Formula & Symmetry & System & Theory & Remark & Result \\
\hline
zinc-blende GaP & F-43m & S on P's site, charge +1, no free-carrier scattering & PBEsol (partly with r2SCAN force constants) + T-matrix and Boltzmann transport & the same calculation in r2SCAN missed its lab check on dopants that give free carriers; the defect's scattering is probably a little low & defect density required to reduce the lattice thermal conductivity by 10% at 300 K 3.8e+19 cm^-3; defect density required to reduce the lattice thermal conductivity by 50% at 300 K 5.9e+20 cm^-3 \\
In-Ga-Zn oxide (amorphous, 1:3:6 metal atomic ratio) & - & In atom (neighbours O at 2.08, 2.15, 2.18, 2.24, 2.27 and 2.28 Å; nearest metal Ga at 3.01 Å; 4.54 Å from the defect) at an O vacancy (charge +1; the missing O was bonded to 1 Ga and 3 Zn; nearest metals Zn at 2.1 Å, Zn at 2.2 Å, Zn at 2.5 Å, Ga at 2.5 Å and Ga at 3.1 Å) & DFT-r2SCAN & a learned potential made the glass; this form is never the stable one in HSE06 & Ns↑ − Ns↓ in the atom's PAW sphere -0.001 electrons; on-site p spin magnetisation within the PAW radius -0.001 electrons; net spin of d character in the atom's projector augmented-wave sphere 0.000 electrons \\
thermal ALD of Mo on Mo(110) from MoH2(EtCp)2, then O2, then NH3 & - & doses: 10 Pa for 2 s then 100 Pa for 10 s then 100 Pa for 10 s, with 5 s purges & a mean-field microkinetic model on RPBE//rev-vdW-DF2 (worse than guessing on published processes) & this model missed its lab check; the precursor already loosens a ligand as it lands; the model has no sink for the precursor's carbon, so any that stays limits growth; saturation is unsure, as dense layers rebuild the surface; no growth of Mo, with solid Mo4O11 favoured; that may be false, as this functional puts deposition too far uphill & net GPC (Mo, 100 °C) 0.00 atoms/nm²; net GPC (Mo, 200 °C) 0.00 atoms/nm² \\
otherwise H-passivated C(111) diamond surface & - & reaction H(g) + Cl* → HCl(g) (abstraction by a radical) at a surface C atom, neighbouring C capped by H, 0.88 nm² simulation cell & r2SCAN+rVV10 & - & zero-point energy correction to the adsorption energy before reaction 0.01 eV; zero-point vibrational energy (ZPVE) correction to the reaction energy between separated reactants and separated products 0.13 eV \\
C₂H₆ on dehydrated amorphous SiO₂ with strained, exposed Si and 1.4 free OH/nm² & - & molecular adsorbate, areal density 0.69 nm⁻² & ωB97M-V//r2SCAN+rVV10 & the same calculation in r2SCAN+rVV10 missed its lab check; one small patch, and a learned potential made the glass; the surface is metastable, as it has a lower form & binding energy to the surface (negative if bound) -0.37 eV \\
tin-doped penta-PdS₂ monolayer, tin on the sulfur site, free-standing & - & - & r2SCAN+rVV10 & depends on the cell's size; not checked against measurements & formation energy when neutral (from α-Sn and α-S) 1.20 eV \\
Ir & Fm3̄m, no. 225 & off-center B on Ir's site & DFT-r2SCAN & not checked against measurements & formation energy above that of the most favorable B site 0.44 eV \\
hydroxylated monoclinic HfO₂(1̄11) surface (2.3 terminal OH/nm², 2.3 bridging OH/nm²) & - & O atom (bonded to H and C, and to Hf of the surface; donating an H bond to O) of intact adsorbed CF3COOH, adsorption density 0.76 nm⁻² & r2SCAN+rVV10 & at best metastable, as a reacted form is lower; a bond of the surface opens & O-H bond distance 1.01 Å; O-C bond distance 1.45 Å; length of the O-Hf bond to the substrate 2.34 Å; H···O hydrogen-bond length (as donor) 1.64 Å; height h above the top non-H atom of the adsorbate-free slab 0.4 Å \\